Computed values

Task: estimate the DFT-PBEsol result for La3Bi2Se [Immm].
Answer: E_form -1.36 eV per atom

Task: estimate the DFT-r2SCAN result for MnSe4Zn3 [P-42m].
Answer: E_form -0.86 eV per atom

Q: What does DFT-r2SCAN give for AuIrZnZr [I-4m2]?
A: The E_form is -0.55 eV per atom.

Q: What does DFT-PBEsol give for ε-bismuth(III) oxide [Pccn]?
A: The E_form is -1.23 eV per atom.
Measurements on Bi2O3 (P21/c) find a formation enthalpy of -573.9 kJ/mol, or -1.19 eV/atom.

Task: estimate the DFT-PBEsol result for BiSb3S4O4 [Amm2].
Answer: E_form -0.78 eV per atom

Task: estimate the WC result for O9Si4Sn [C2] (remark: doubtful: it includes the strain energy of another functional's geometry).
Answer: E_form -2.49 eV per atom

Task: estimate the N12 result for AlGa3NP3 [R3m] (remark: doubtful: it includes the strain energy of another functional's geometry).
Answer: E_form -0.34 eV per atom

Q: What does DFT-PBEsol give for Ru5Si4Ti [P4/mmm]?
A: The E_form is -0.73 eV per atom.

Task: estimate the DFT-r2SCAN result for BiCa2Li2Sb [P-6m2].
Answer: E_form -1.01 eV per atom

Q: What does RPA@r²SCAN give for BaBeGeO4 [Cm]?
A: The E_form is -2.69 eV per atom.

Q: What does DFT-PBEsol give for GaPtTi [P63/mmc]?
A: The E_form is -0.52 eV per atom.

Q: What does MACE-MPA-0 (machine-learned potential) give for MgS3Si [R-3]?
A: The E_form is -0.78 eV per atom.

Task: estimate the DFT-HSE06 result for LiSnZn [F-43m].
Answer: E_form 0.02 eV per atom

Q: What does LAK give for Ag2MgSe4Sn [I-42m] (remark: doubtful: it includes the strain energy of another functional's geometry)?
A: The E_form is -0.60 eV per atom.

Q: What does DFT-PBEsol give for AsGaInN [Pmn21]?
A: The E_form is -0.11 eV per atom.

Q: What does vdW-DF-cx give for Co6Sn3TiZr2 [Immm] (remark: doubtful: it includes the strain energy of another functional's geometry)?
A: The E_form is -0.43 eV per atom.